We ran r2SCAN on the chromium nickel arsenide Cr2Ni9As [P-1] and found that its free-carrier plasma frequency is 2.47 eV, its Fermi-surface rms average of v_F is 1.55 ×10⁵ m/s, its ρ·λ is 13.8 ×10⁻¹⁶ Ω m², its minimum unscreened plasma frequency is 2.13 eV, its largest principal value of ω_p is 3.00 eV and its ρλ product along the best axis is 10.1 ×10⁻¹⁶ Ω m².
We ran r2SCAN on Sc2Ni6B [R-3m] and found that its free-carrier plasma frequency is 2.93 eV, its Fermi-surface rms average of v_F is 2.93 ×10⁵ m/s, its ρ·λ is 18.1 ×10⁻¹⁶ Ω m², its minimum unscreened plasma frequency is 2.49 eV, its largest principal value of ω_p is 3.64 eV and its ρλ product along the best axis is 11.9 ×10⁻¹⁶ Ω m².
We ran r2SCAN on Sc3Cu4Sn2 [P-62m] and found that its free-carrier plasma frequency is 3.84 eV, its Fermi-surface rms average of v_F is 4.11 ×10⁵ m/s, its ρ·λ is 14.2 ×10⁻¹⁶ Ω m², its minimum unscreened plasma frequency is 3.49 eV, its largest principal value of ω_p is 4.45 eV and its ρλ product along the best axis is 10.5 ×10⁻¹⁶ Ω m².
When intermetallic K3Ag [Fm-3m] is calculated with r2SCAN, the free-carrier plasma frequency is 2.93 eV, the Fermi-surface rms average of v_F is 5.95 ×10⁵ m/s and the ρ·λ is 34.3 ×10⁻¹⁶ Ω m².
We ran r2SCAN on Pd6BAs2 [P21/c] and found that its free-carrier plasma frequency is 3.12 eV, its Fermi-surface rms average of v_F is 3.81 ×10⁵ m/s, its ρ·λ is 20.7 ×10⁻¹⁶ Ω m², its minimum unscreened plasma frequency is 2.84 eV, its largest principal value of ω_p is 3.39 eV and its ρλ product along the best axis is 17.8 ×10⁻¹⁶ Ω m².
When BaSrAuAl [R3m] is calculated with r2SCAN+rVV10, the free-carrier plasma frequency is 2.87 eV, the Fermi-surface rms average of v_F is 3.83 ×10⁵ m/s, the ρ·λ is 27.0 ×10⁻¹⁶ Ω m², the minimum unscreened plasma frequency is 2.04 eV, the largest principal value of ω_p is 3.21 eV and the ρλ product along the best axis is 22.2 ×10⁻¹⁶ Ω m².
We ran r2SCAN on intermetallic Mg2Pd5Pt5 [C2/m] and found that its free-carrier plasma frequency is 4.33 eV, its Fermi-surface rms average of v_F is 3.38 ×10⁵ m/s, its ρ·λ is 10.4 ×10⁻¹⁶ Ω m², its minimum unscreened plasma frequency is 2.76 eV, its largest principal value of ω_p is 4.93 eV and its ρλ product along the best axis is 8.30 ×10⁻¹⁶ Ω m².
When intermetallic Ti2V2Ga3 [Cmmm] is calculated with r2SCAN, the free-carrier plasma frequency is 3.84 eV, the Fermi-surface rms average of v_F is 3.42 ×10⁵ m/s, the ρ·λ is 12.3 ×10⁻¹⁶ Ω m², the minimum unscreened plasma frequency is 3.03 eV, the largest principal value of ω_p is 4.73 eV and the ρλ product along the best axis is 9.28 ×10⁻¹⁶ Ω m².
When intermetallic GdY3Ni4 [Pm] is calculated with r2SCAN, the free-carrier plasma frequency is 3.23 eV, the Fermi-surface rms average of v_F is 3.40 ×10⁵ m/s, the ρ·λ is 17.1 ×10⁻¹⁶ Ω m², the minimum unscreened plasma frequency is 2.59 eV, the largest principal value of ω_p is 3.54 eV and the ρλ product along the best axis is 14.4 ×10⁻¹⁶ Ω m².
We ran r2SCAN on intermetallic VCrPd6 [P4/mmm] and found that its free-carrier plasma frequency is 3.65 eV, its Fermi-surface rms average of v_F is 2.69 ×10⁵ m/s, its ρ·λ is 11.4 ×10⁻¹⁶ Ω m², its minimum unscreened plasma frequency is 3.01 eV, its largest principal value of ω_p is 3.94 eV and its ρλ product along the best axis is 9.84 ×10⁻¹⁶ Ω m².
We ran r2SCAN on the titanium iridium selenide Ti6IrSe2 [P-62m] and found that its free-carrier plasma frequency is 3.15 eV, its Fermi-surface rms average of v_F is 3.37 ×10⁵ m/s, its ρ·λ is 17.7 ×10⁻¹⁶ Ω m², its minimum unscreened plasma frequency is 2.04 eV, its largest principal value of ω_p is 4.62 eV and its ρλ product along the best axis is 8.54 ×10⁻¹⁶ Ω m².
When ullmannite-type NiSbSe is calculated with r2SCAN, the free-carrier plasma frequency is 2.93 eV, the Fermi-surface rms average of v_F is 3.55 ×10⁵ m/s and the ρ·λ is 22.8 ×10⁻¹⁶ Ω m².
We ran r2SCAN+rVV10 on intermetallic MgBi2 [Cmcm] and found that its free-carrier plasma frequency is 5.82 eV, its Fermi-surface rms average of v_F is 8.48 ×10⁵ m/s, its ρ·λ is 13.9 ×10⁻¹⁶ Ω m², its minimum unscreened plasma frequency is 3.59 eV, its largest principal value of ω_p is 7.26 eV and its ρλ product along the best axis is 9.45 ×10⁻¹⁶ Ω m².
When intermetallic TiTaCo2 [Fm-3m] is calculated with r2SCAN, the free-carrier plasma frequency is 4.36 eV, the Fermi-surface rms average of v_F is 3.50 ×10⁵ m/s, the ρ·λ is 10.5 ×10⁻¹⁶ Ω m² and the current spin polarization is 49 %.
When intermetallic LaAu2Ga3 [P6/mmm] is calculated with r2SCAN, the free-carrier plasma frequency is 6.19 eV, the Fermi-surface rms average of v_F is 9.88 ×10⁵ m/s, the ρ·λ is 13.1 ×10⁻¹⁶ Ω m², the minimum unscreened plasma frequency is 6.14 eV, the largest principal value of ω_p is 6.30 eV and the ρλ product along the best axis is 12.8 ×10⁻¹⁶ Ω m².
We ran r2SCAN on the strontium palladium silver phosphide Sr2PdAgP2 [P-6m2] and found that its free-carrier plasma frequency is 3.69 eV, its Fermi-surface rms average of v_F is 7.73 ×10⁵ m/s, its ρ·λ is 28.3 ×10⁻¹⁶ Ω m², its minimum unscreened plasma frequency is 0.14 eV, its largest principal value of ω_p is 4.52 eV and its ρλ product along the best axis is 18.9 ×10⁻¹⁶ Ω m².
We ran r2SCAN on Sc8CP3S3 [R-3m] and found that its free-carrier plasma frequency is 3.06 eV, its Fermi-surface rms average of v_F is 3.71 ×10⁵ m/s, its ρ·λ is 21.9 ×10⁻¹⁶ Ω m², its minimum unscreened plasma frequency is 2.83 eV, its largest principal value of ω_p is 3.16 eV and its ρλ product along the best axis is 20.8 ×10⁻¹⁶ Ω m².
When the zirconium rhodium aluminum boride Zr2Rh5AlB2 [P4/mbm] is calculated with r2SCAN, the free-carrier plasma frequency is 3.99 eV, the Fermi-surface rms average of v_F is 4.74 ×10⁵ m/s, the ρ·λ is 15.4 ×10⁻¹⁶ Ω m², the minimum unscreened plasma frequency is 1.88 eV, the largest principal value of ω_p is 6.38 eV and the ρλ product along the best axis is 6.43 ×10⁻¹⁶ Ω m².
When La2PtO4 [I4/mmm] is calculated with r2SCAN, the free-carrier plasma frequency is 1.80 eV, the Fermi-surface rms average of v_F is 3.17 ×10⁵ m/s, the ρ·λ is 66.8 ×10⁻¹⁶ Ω m², the minimum unscreened plasma frequency is 0.03 eV, the largest principal value of ω_p is 2.21 eV and the ρλ product along the best axis is 44.5 ×10⁻¹⁶ Ω m².
When the silver palladium telluride AgPd2Te6 [C2/m] is calculated with r2SCAN+rVV10, the free-carrier plasma frequency is 3.41 eV, the Fermi-surface rms average of v_F is 5.26 ×10⁵ m/s, the ρ·λ is 24.3 ×10⁻¹⁶ Ω m², the minimum unscreened plasma frequency is 1.90 eV, the largest principal value of ω_p is 4.53 eV and the ρλ product along the best axis is 15.5 ×10⁻¹⁶ Ω m².
We ran r2SCAN on intermetallic Hf3TaV8 [P3m1] and found that its free-carrier plasma frequency is 2.08 eV, its Fermi-surface rms average of v_F is 1.49 ×10⁵ m/s, its ρ·λ is 19.9 ×10⁻¹⁶ Ω m², its minimum unscreened plasma frequency is 1.62 eV, its largest principal value of ω_p is 2.28 eV and its ρλ product along the best axis is 17.0 ×10⁻¹⁶ Ω m².
When L12 Ni3Sn [Pm-3m] is calculated with r2SCAN, the free-carrier plasma frequency is 1.74 eV, the Fermi-surface rms average of v_F is 1.55 ×10⁵ m/s and the ρ·λ is 30.3 ×10⁻¹⁶ Ω m².
We ran r2SCAN on VCrMnIr [F-43m] and found that its free-carrier plasma frequency is 3.32 eV, its Fermi-surface rms average of v_F is 3.01 ×10⁵ m/s, its ρ·λ is 15.1 ×10⁻¹⁶ Ω m² and its current spin polarization is 71 %.
When zirconium disilicide (ZrSi2) [Cmcm] is calculated with r2SCAN, the free-carrier plasma frequency is 3.74 eV, the Fermi-surface rms average of v_F is 6.58 ×10⁵ m/s, the ρ·λ is 24.2 ×10⁻¹⁶ Ω m², the minimum unscreened plasma frequency is 2.67 eV, the largest principal value of ω_p is 4.36 eV and the ρλ product along the best axis is 18.5 ×10⁻¹⁶ Ω m².